Simulation summary

Tl₂InSbSe₄ (R-3m) / r2SCAN / ΔEf -0.52 eV atom⁻¹
Ge4SiTe5 (R3m) / r²SCAN+rVV10 / modulus of elasticity in shear 31 GPa / elastic modulus (E) 73 GPa
TiAl₄ (I4/m), spin polarization neglected / r2SCAN / ΔEf -0.23 eV atom⁻¹
PdGe2O6 (Pnnm) / HSE06 / net magnetic moment μ 0.00 Bohr magnetons per atom
Na₂LaAg(BO₃)₂ (P2₁/c) / HSE06 / theoretical direct band gap 4.15 eV / mass per unit volume 4.35 g cm⁻³ / energy above the lowest-energy combination of other phases 36 meV/atom
Ca₂FeMo₃O₁₂ (C2/c) / r²SCAN+U (remark: the magnetic order is undecided) / net magnetic moment μ 0.22 Bohr magnetons per atom
ordered HgAs₁.₅P₀.₅ (P2₁), temperature: 600, carriers: holes, doping: 19 / r2SCAN / AMSET-calculated p-type mobility at 600 K along the axis with the second-highest mobility 24 cm² V⁻¹ s⁻¹ / fraction of hole scattering due to polar phonons in the pure crystal at 600 K 89 % / polar optical phonon scattering rate of holes in the pure crystal at 600 K 94.1 per ps / AMSET carrier mobility at a p-type doping level of 10¹⁹ cm⁻³ and T = 600 K 24 cm² V⁻¹ s⁻¹ / p-type conductivity at p = 10¹⁹ cm⁻³ and 600 K (AMSET) 39 S/cm / (S²σ)_max for hole doping along the highest-PF axis (AMSET, T = 600 K) 33.9 μW/(cm K²)
Y₂Be₂(BO₃)₃(OH)·H₂O (P1) / r²SCAN+rVV10 / modulus of elasticity in shear 48 GPa / elastic modulus (E) 120 GPa
KPtBi (P-6m2) / r²SCAN+rVV10 / K0 38 GPa
MgAu2O4 (I41), gap: own, wavelength: 193, period: 100, width: 30, height: 150 / r²SCAN, with independent particles / index of refraction of the film at 193 nm 1.77 / imaginary part of the film's refractive index at 193 nm 1.51
AgGaSnSiP₄ (I-4) / r2SCAN / K0 83 GPa
NaMgCl3 (Pnma) / r2SCAN / volume 21.4 Å³/atom